DFT results

Crystal & Symmetry & Functional & Remark & Result \\
\hline
tetragonal Sc₂Rh₅B₂Te & P4/mbm & PBEsol & - & density 9.09 g/cm³; states at Fermi level 0.53 per eV per atom \\
cubic GaN crystal with 10^16.5 magnesium atoms per cubic centimeter, grown at 1350 °C and anion share 1 in a hydrogen ambient of 10^0 bar and subsequently heat-treated at 900 °C & - & r2SCAN & hydrogen from H2 or its compound with the anion, whichever gives it the lower chemical potential & Fermi level at 300 K 0.211 eV \\